Computed values

## BaSi6ON8 in Imm2, K on Ba's site, in the growth that favours it most
r2SCAN with HSE06 band edges results
remark: further charges may be stable
defect formation energy at mid-gap: 0.15 eV

## ZnCu2GeSe2S2 in Pmn21, S-on-Se antisite (SSe), in the growth that favours it most
r2SCAN with HSE06 band edges results
defect formation energy at mid-gap: 0.01 eV

## AgLaCaTe3 in P21/m, Ca-on-La antisite (CaLa), in the growth that favours it most
r2SCAN+rVV10 with HSE06 band edges results
defect formation energy at mid-gap: 0.37 eV

## CdHgS2 in Pna21, Li substitutional on Cd (LiCd), in the growth that favours it most
r2SCAN+rVV10 with HSE06 band edges results
defect formation energy at mid-gap: 0.41 eV